First-principles data

bare W(110) versus amorphous Si3N4 with 4.3 NH2 and 4.3 NH per nm², initial uptake of Si2Cl6 after the inhibitor (dimethylamino)trimethylsilane (100 Pa; a full layer wherever it stays), precursor at 10 Pa / transition-state theory on rev-vdW-DF2//r2SCAN+rVV10 (no better than guessing on published processes) (remark: this method missed its lab check on sticking probabilities; first steps on ideal surfaces, not a film's selectivity; one patch of a glass that a learned potential made; the slab has a lower form; this approach missed its lab check on selectivity; uptake on W(110) is rough) / log10 of the ratio of the uptake rate on W(110) to that on Si3N4 at 250 °C -9.4 / log10 of the ratio of the uptake rate on W(110) to that on Si3N4 at 400 °C -6.9 / log10 of the ratio of the uptake rate on W(110) to that on Si3N4 at 550 °C -5.3